Calculated properties

Ta2P3 (space group #187) by hybrid DFT (HSE06) (remark: doubtful: it includes the strain energy of another functional's geometry) => E_f -0.76 eV/atom